Relaxed structures from a DFT study of RuCp2 adsorbed on GaN(0001), with three Cl for every four top Ga atoms

They can include metastable forms and reference structures, such as a clean host or a free molecule. Learned potentials proposed many of the starting structures, and made any amorphous part.

A slab (C10Cl9Ga48H19N48Ru), relaxed in r2SCAN+rVV10 with the first 57 atoms held:
135
Lattice="11.0056 0 0 -5.5028 9.5311 0 0 0 33" pbc="T T F"
H 1.829 0.009 5
H -0.906 1.589 5
H 1.829 3.167 5
H 7.332 3.187 5
H 4.597 4.766 5
H 7.332 6.345 5
H 1.829 6.364 5
H -0.906 7.943 5
H 1.829 9.522 5
N 7.339 0.003 6.02
N 4.586 1.589 5.954
N 10.085 1.589 6.02
N 1.836 3.18 6.02
N 7.339 3.174 6.02
N -0.917 4.766 5.954
N 4.582 4.766 6.02
N -3.667 6.357 6.02
N 1.836 6.351 6.02
N -0.921 7.943 6.02
N 4.586 7.943 5.954
N -3.667 9.528 6.02
Ga 3.708 0.068 6.603
Ga 0.917 1.589 6.639
Ga 6.341 1.589 6.603
Ga 3.708 3.109 6.603
Ga -1.795 3.245 6.603
Ga 0.838 4.766 6.603
Ga 6.42 4.766 6.639
Ga -1.795 6.286 6.603
Ga 3.708 6.422 6.603
Ga 0.917 7.943 6.639
Ga 6.341 7.943 6.603
Ga 3.708 9.463 6.603
N 3.668 0 8.56
N 9.171 0 8.56
N 0.917 1.589 8.56
N 6.42 1.589 8.56
N -1.834 3.177 8.56
N 3.668 3.177 8.56
N 0.917 4.766 8.56
N 6.42 4.766 8.56
N -1.834 6.354 8.56
N 3.668 6.354 8.56
N -4.586 7.943 8.56
N 0.917 7.943 8.56
Ga 1.834 0 9.198
Ga 7.337 0 9.198
Ga -0.917 1.589 9.198
Ga 4.586 1.589 9.198
Ga 1.834 3.177 9.198
Ga 7.337 3.177 9.198
Ga -0.917 4.766 9.198
Ga 4.586 4.766 9.198
Ga -3.668 6.354 9.198
Ga 1.834 6.354 9.198
Ga -0.917 7.943 9.198
Ga 4.586 7.943 9.198
N 1.843 0 11.145
N 7.311 0.018 11.131
N 4.576 1.578 11.145
N 10.085 1.581 11.147
N 1.828 3.184 11.143
N 4.593 4.731 11.146
N -0.905 4.762 11.144
N 1.861 6.367 11.128
N 7.304 6.366 11.146
N -0.917 7.912 11.127
N 4.581 7.957 11.144
N 7.363 3.196 11.151
Ga 9.137 0.002 11.783
Ga 0.918 1.589 11.78
Ga 6.409 1.625 11.782
Ga -1.804 3.179 11.822
Ga 3.654 3.151 11.816
Ga 0.935 4.794 11.779
Ga 6.422 4.764 11.817
Ga -1.863 6.33 11.768
Ga 3.705 6.342 11.769
Ga 0.92 7.942 11.754
Ga 6.402 7.968 11.819
Ga -1.817 9.5 11.776
N 9.064 0.016 13.732
N 0.92 1.589 13.707
N 6.387 1.673 13.717
N 0.981 4.85 13.725
N -1.898 6.295 13.694
N 3.756 6.33 13.695
N 0.923 7.94 13.682
N -1.791 9.427 13.721
N 3.629 3.108 13.783
N -1.75 3.182 13.797
N 6.425 4.765 13.768
N 6.374 8.013 13.791
Ga 7.224 0.04 14.346
Ga 1.929 6.427 14.337
Ga -0.89 7.823 14.326
Ga 1.87 0.043 14.393
Ga 4.557 1.502 14.442
Ga 10.112 1.538 14.395
Ga 1.783 3.187 14.394
Ga 7.382 3.205 14.418
Ga 4.59 4.711 14.401
Ga -0.836 4.806 14.431
Ga 7.29 6.382 14.405
Ga 4.513 7.995 14.439
Cl -0.521 6.549 16.236
Cl 6.028 0.298 16.277
Cl 10.481 0.325 16.3
Cl 2.808 0.96 16.285
Cl 0.621 3.486 16.321
Cl 2.845 7.339 16.254
Cl 7.831 3.217 16.543
Cl 4.414 4.322 16.527
Cl 7.08 6.751 16.534
H -1.571 8.343 18.169
H 5.26 2.225 18.43
H 2.697 3.037 18.716
H -4.09 9.152 18.696
C -2.01 8.451 19.148
C 4.724 2.33 19.362
C -3.344 8.88 19.427
C 3.371 2.765 19.514
Ru 3.565 0.75 20.323
C -1.362 8.181 20.392
H -0.347 7.835 20.517
C 5.257 2.082 20.663
C -3.519 8.877 20.844
H 6.259 1.747 20.883
C 3.07 2.787 20.91
H 2.128 3.076 21.351
C -2.295 8.446 21.441
H -4.421 9.149 21.372
C 4.236 2.365 21.62
H -2.109 8.337 22.498
H 4.329 2.278 22.692

A slab (C10Cl9Ga48H19N48Ru), relaxed in r2SCAN+rVV10 with the first 57 atoms held:
135
Lattice="11.0056 0 0 -5.5028 9.5311 0 0 0 33" pbc="T T F"
H 1.829 0.009 5
H -0.906 1.589 5
H 1.829 3.167 5
H 7.332 3.187 5
H 4.597 4.766 5
H 7.332 6.345 5
H 1.829 6.364 5
H -0.906 7.943 5
H 1.829 9.522 5
N 7.339 0.003 6.02
N 4.586 1.589 5.954
N 10.085 1.589 6.02
N 1.836 3.18 6.02
N 7.339 3.174 6.02
N -0.917 4.766 5.954
N 4.582 4.766 6.02
N -3.667 6.357 6.02
N 1.836 6.351 6.02
N -0.921 7.943 6.02
N 4.586 7.943 5.954
N -3.667 9.528 6.02
Ga 3.708 0.068 6.603
Ga 0.917 1.589 6.639
Ga 6.341 1.589 6.603
Ga 3.708 3.109 6.603
Ga -1.795 3.245 6.603
Ga 0.838 4.766 6.603
Ga 6.42 4.766 6.639
Ga -1.795 6.286 6.603
Ga 3.708 6.422 6.603
Ga 0.917 7.943 6.639
Ga 6.341 7.943 6.603
Ga 3.708 9.463 6.603
N 3.668 0 8.56
N 9.171 0 8.56
N 0.917 1.589 8.56
N 6.42 1.589 8.56
N -1.834 3.177 8.56
N 3.668 3.177 8.56
N 0.917 4.766 8.56
N 6.42 4.766 8.56
N -1.834 6.354 8.56
N 3.668 6.354 8.56
N -4.586 7.943 8.56
N 0.917 7.943 8.56
Ga 1.834 0 9.198
Ga 7.337 0 9.198
Ga -0.917 1.589 9.198
Ga 4.586 1.589 9.198
Ga 1.834 3.177 9.198
Ga 7.337 3.177 9.198
Ga -0.917 4.766 9.198
Ga 4.586 4.766 9.198
Ga -3.668 6.354 9.198
Ga 1.834 6.354 9.198
Ga -0.917 7.943 9.198
Ga 4.586 7.943 9.198
N 1.844 0.001 11.145
N 7.312 0.017 11.129
N 4.578 1.58 11.144
N 10.086 1.581 11.146
N 1.829 3.183 11.146
N 7.366 3.199 11.148
N 4.591 4.732 11.15
N -0.903 4.763 11.144
N 1.863 6.367 11.13
N 7.303 6.366 11.146
N -0.917 7.913 11.127
N 4.582 7.956 11.145
Ga 9.138 0.001 11.78
Ga 0.918 1.588 11.782
Ga 6.413 1.627 11.773
Ga 3.655 3.15 11.82
Ga -1.802 3.18 11.82
Ga 0.935 4.794 11.781
Ga 6.421 4.765 11.818
Ga -1.864 6.331 11.767
Ga 3.706 6.343 11.777
Ga 0.918 7.941 11.754
Ga 6.404 7.968 11.818
Ga -1.816 9.503 11.777
N 9.064 0.014 13.726
N 0.918 1.587 13.709
N 6.399 1.677 13.702
N 0.981 4.848 13.727
N -1.902 6.296 13.692
N 3.757 6.333 13.708
N 0.919 7.94 13.683
N -1.788 9.434 13.721
N 3.631 3.102 13.793
N -1.746 3.184 13.794
N 6.422 4.764 13.768
N 6.376 8.013 13.789
Ga 7.224 0.04 14.335
Ga 1.925 6.427 14.341
Ga -0.896 7.825 14.328
Ga 1.872 0.04 14.394
Ga 4.576 1.499 14.436
Ga 10.111 1.537 14.397
Ga 1.781 3.184 14.398
Ga 7.387 3.207 14.409
Ga 4.59 4.709 14.41
Ga -0.837 4.81 14.432
Ga 7.287 6.382 14.405
Ga 4.518 8.002 14.441
Cl -0.543 6.546 16.236
Cl 5.981 0.34 16.251
Cl 10.435 0.31 16.301
Cl 2.745 0.878 16.314
Cl 0.631 3.474 16.326
Cl 2.794 7.326 16.268
Cl 7.85 3.223 16.534
Cl 4.422 4.296 16.535
Cl 7.048 6.738 16.535
H -1.947 8.308 18.244
H 5.923 2.427 18.535
H 0.728 8.244 18.647
H 3.226 2.457 18.682
C -1.446 8.272 19.198
C 5.335 2.363 19.437
C -0.033 8.239 19.412
C 3.908 2.379 19.514
Ru 4.646 0.499 20.347
C -2.085 8.235 20.475
H -3.15 8.241 20.649
C 5.847 2.269 20.767
C 0.2 8.184 20.82
C 3.539 2.295 20.891
H 6.889 2.241 21.043
H 2.532 2.288 21.277
H 1.165 8.145 21.301
C -1.068 8.181 21.477
C 4.737 2.227 21.666
H -1.23 8.143 22.543
H 4.794 2.159 22.741

A slab (C10Cl9Ga48H19N48Ru), relaxed in r2SCAN+rVV10 with the first 57 atoms held:
135
Lattice="11.0056 0 0 -5.5028 9.5311 0 0 0 33" pbc="T T F"
H 1.829 0.009 5
H -0.906 1.589 5
H 1.829 3.167 5
H 7.332 3.187 5
H 4.597 4.766 5
H 7.332 6.345 5
H 1.829 6.364 5
H -0.906 7.943 5
H 1.829 9.522 5
N 7.339 0.003 6.02
N 4.586 1.589 5.954
N 10.085 1.589 6.02
N 1.836 3.18 6.02
N 7.339 3.174 6.02
N -0.917 4.766 5.954
N 4.582 4.766 6.02
N -3.667 6.357 6.02
N 1.836 6.351 6.02
N -0.921 7.943 6.02
N 4.586 7.943 5.954
N -3.667 9.528 6.02
Ga 3.708 0.068 6.603
Ga 0.917 1.589 6.639
Ga 6.341 1.589 6.603
Ga 3.708 3.109 6.603
Ga -1.795 3.245 6.603
Ga 0.838 4.766 6.603
Ga 6.42 4.766 6.639
Ga -1.795 6.286 6.603
Ga 3.708 6.422 6.603
Ga 0.917 7.943 6.639
Ga 6.341 7.943 6.603
Ga 3.708 9.463 6.603
N 3.668 0 8.56
N 9.171 0 8.56
N 0.917 1.589 8.56
N 6.42 1.589 8.56
N -1.834 3.177 8.56
N 3.668 3.177 8.56
N 0.917 4.766 8.56
N 6.42 4.766 8.56
N -1.834 6.354 8.56
N 3.668 6.354 8.56
N -4.586 7.943 8.56
N 0.917 7.943 8.56
Ga 1.834 0 9.198
Ga 7.337 0 9.198
Ga -0.917 1.589 9.198
Ga 4.586 1.589 9.198
Ga 1.834 3.177 9.198
Ga 7.337 3.177 9.198
Ga -0.917 4.766 9.198
Ga 4.586 4.766 9.198
Ga -3.668 6.354 9.198
Ga 1.834 6.354 9.198
Ga -0.917 7.943 9.198
Ga 4.586 7.943 9.198
N 1.843 0.002 11.145
N 7.311 0.018 11.13
N 4.575 1.579 11.145
N 10.084 1.58 11.145
N 1.828 3.185 11.145
N 7.362 3.198 11.149
N 4.592 4.733 11.147
N -0.904 4.762 11.144
N 1.862 6.368 11.129
N 7.305 6.366 11.148
N -0.918 7.912 11.129
N 4.581 7.957 11.145
Ga 9.136 0.002 11.782
Ga 0.916 1.59 11.778
Ga 6.409 1.626 11.776
Ga -1.805 3.179 11.818
Ga 3.654 3.152 11.818
Ga 0.935 4.795 11.78
Ga 6.42 4.766 11.817
Ga -1.862 6.328 11.772
Ga 3.705 6.343 11.773
Ga 0.918 7.943 11.754
Ga 6.403 7.968 11.818
Ga -1.818 9.501 11.779
N 9.062 0.015 13.73
N 0.915 1.59 13.705
N 6.388 1.675 13.707
N 0.983 4.851 13.727
N -1.894 6.289 13.7
N 3.756 6.334 13.703
N 0.919 7.943 13.681
N -1.793 9.431 13.726
N 3.628 3.11 13.788
N -1.754 3.181 13.79
N 6.421 4.767 13.768
N 6.375 8.014 13.789
Ga 7.221 0.042 14.34
Ga 1.926 6.432 14.336
Ga -0.894 7.824 14.333
Ga 1.868 0.045 14.389
Ga 4.563 1.503 14.443
Ga 10.107 1.538 14.394
Ga 1.779 3.186 14.394
Ga 7.381 3.205 14.407
Ga 4.588 4.713 14.407
Ga -0.833 4.797 14.439
Ga 7.291 6.382 14.403
Ga 4.516 8.001 14.441
Cl -0.532 6.597 16.25
Cl 5.997 0.333 16.264
Cl 10.469 0.309 16.297
Cl 2.768 0.998 16.278
Cl 0.533 3.499 16.297
Cl 2.815 7.342 16.259
Cl 7.82 3.218 16.533
Cl 4.408 4.319 16.537
Cl 7.085 6.757 16.531
H -1.516 8.518 18.196
H -1.617 4.904 18.44
H -4.149 8.684 18.757
H 6.744 5.042 18.922
C -1.951 8.599 19.179
C -2.078 4.99 19.412
C -3.346 8.684 19.477
C 7.524 5.063 19.668
Ru -2.522 6.885 20.391
C -1.231 8.639 20.413
H -0.159 8.601 20.523
C -1.395 5.042 20.666
H -0.327 5.001 20.809
C -3.489 8.773 20.895
C 7.339 5.162 21.081
H -4.42 8.852 21.434
C -2.183 8.745 21.474
H 6.391 5.23 21.592
C -2.378 5.149 21.698
H -1.954 8.8 22.527
H -2.182 5.205 22.757

A slab (C10Cl9Ga48H19N48Ru), relaxed in r2SCAN+rVV10 with the first 57 atoms held:
135
Lattice="11.0056 0 0 -5.5028 9.5311 0 0 0 33" pbc="T T F"
H 1.829 0.009 5
H -0.906 1.589 5
H 1.829 3.167 5
H 7.332 3.187 5
H 4.597 4.766 5
H 7.332 6.345 5
H 1.829 6.364 5
H -0.906 7.943 5
H 1.829 9.522 5
N 7.339 0.003 6.02
N 4.586 1.589 5.954
N 10.085 1.589 6.02
N 1.836 3.18 6.02
N 7.339 3.174 6.02
N -0.917 4.766 5.954
N 4.582 4.766 6.02
N -3.667 6.357 6.02
N 1.836 6.351 6.02
N -0.921 7.943 6.02
N 4.586 7.943 5.954
N -3.667 9.528 6.02
Ga 3.708 0.068 6.603
Ga 0.917 1.589 6.639
Ga 6.341 1.589 6.603
Ga 3.708 3.109 6.603
Ga -1.795 3.245 6.603
Ga 0.838 4.766 6.603
Ga 6.42 4.766 6.639
Ga -1.795 6.286 6.603
Ga 3.708 6.422 6.603
Ga 0.917 7.943 6.639
Ga 6.341 7.943 6.603
Ga 3.708 9.463 6.603
N 3.668 0 8.56
N 9.171 0 8.56
N 0.917 1.589 8.56
N 6.42 1.589 8.56
N -1.834 3.177 8.56
N 3.668 3.177 8.56
N 0.917 4.766 8.56
N 6.42 4.766 8.56
N -1.834 6.354 8.56
N 3.668 6.354 8.56
N -4.586 7.943 8.56
N 0.917 7.943 8.56
Ga 1.834 0 9.198
Ga 7.337 0 9.198
Ga -0.917 1.589 9.198
Ga 4.586 1.589 9.198
Ga 1.834 3.177 9.198
Ga 7.337 3.177 9.198
Ga -0.917 4.766 9.198
Ga 4.586 4.766 9.198
Ga -3.668 6.354 9.198
Ga 1.834 6.354 9.198
Ga -0.917 7.943 9.198
Ga 4.586 7.943 9.198
N 1.841 0.001 11.146
N 7.311 0.018 11.128
N 4.573 1.579 11.144
N 10.083 1.581 11.145
N 1.828 3.184 11.143
N 7.361 3.199 11.149
N 4.591 4.734 11.148
N -0.904 4.762 11.144
N 1.861 6.368 11.128
N 7.304 6.366 11.148
N -0.919 7.913 11.128
N 4.581 7.958 11.146
Ga 9.136 0.003 11.782
Ga 0.915 1.59 11.778
Ga 6.408 1.625 11.773
Ga -1.806 3.179 11.818
Ga 3.653 3.152 11.818
Ga 0.935 4.795 11.779
Ga 6.419 4.767 11.818
Ga -1.863 6.329 11.771
Ga 3.704 6.344 11.774
Ga 0.918 7.943 11.75
Ga 6.402 7.967 11.821
Ga -1.82 9.502 11.779
N 9.061 0.017 13.73
N 0.913 1.591 13.704
N 6.387 1.673 13.702
N 0.984 4.851 13.725
N -1.897 6.29 13.699
N 3.753 6.336 13.703
N 0.919 7.944 13.676
N -1.797 9.431 13.725
N 3.628 3.11 13.787
N -1.756 3.182 13.791
N 6.419 4.768 13.77
N 6.375 8.011 13.795
Ga 7.219 0.041 14.337
Ga 1.923 6.433 14.337
Ga -0.893 7.825 14.327
Ga 1.865 0.047 14.389
Ga 4.562 1.503 14.44
Ga 10.106 1.54 14.396
Ga 1.778 3.185 14.396
Ga 7.378 3.202 14.403
Ga 4.585 4.714 14.407
Ga -0.832 4.799 14.434
Ga 7.291 6.381 14.41
Ga 4.513 8.003 14.442
Cl -0.512 6.595 16.237
Cl 5.979 0.327 16.255
Cl 10.477 0.305 16.294
Cl 2.764 1.016 16.273
Cl 0.528 3.497 16.296
Cl 2.812 7.356 16.257
Cl 7.798 3.181 16.532
Cl 4.388 4.333 16.537
Cl 7.098 6.739 16.545
H -1.875 8.425 17.972
H -1.691 4.833 18.123
C -1.729 8.486 19.038
C -1.561 4.882 19.191
H 0.5 8.591 19.246
H 0.664 4.976 19.441
C -0.473 8.569 19.714
H -3.825 8.44 19.824
H 7.335 4.825 19.934
C -0.318 4.961 19.89
C -2.765 8.489 20.021
C -2.615 4.88 20.154
Ru -1.496 6.743 20.317
C -0.733 8.621 21.118
C -0.605 5.01 21.29
C -2.149 8.572 21.307
C -2.024 4.96 21.452
H 0.008 8.691 21.898
H 0.122 5.068 22.085
H -2.663 8.597 22.255
H -2.555 4.974 22.391
